Simulation summary

low-density amorphous InGaZnO4 (4.75 g/cm³), Ga atom (bonded to 4 O; 3.98 Å from the defect) at an O vacancy (charge +2; the missing O was bonded to 1 In, 1 Ga and 1 Zn; nearest metals In at 2.3 Å, Zn at 2.4 Å, Ga at 2.7 Å, Zn at 2.9 Å and Zn at 3.5 Å) by r2SCAN meta-GGA (remark: such values missed their lab check; a learned potential made the glass; includes a lasting rearrangement of the glass) => NQCC C_Q for Ga-71 -17.3 MHz, η (EFG) 0.22
dried amorphous SiO2 substrate with exposed, strained silicon sites and 1.4 × 10¹⁴ free OH groups per cm², C atom (bonded to 2 H, O and C) of intact adsorbed BuOH, coverage 0.69 per nm² by r²SCAN on r²SCAN+rVV10 geometries (remark: one small patch, and a learned potential made the glass; the surface is metastable, as it has a lower form) => Q_Bader of C (ground state) 0.38 e, net Bader charge of the core-ionized carbon atom, core-hole charge included -0.58 e, Bader electrons gained by the adsorbate upon core-hole creation (overestimates the charge transfer) 0.12
polar orthorhombic (Pca21) HfO2, (101) film at -3% biaxial strain, uniform polarization reversal with the polar and spacer layers swapping roles by r²SCAN+rVV10 => average anion displacement relative to the cations 0.606 Å, mean effective charge of an anion over its switching displacement -1.97 e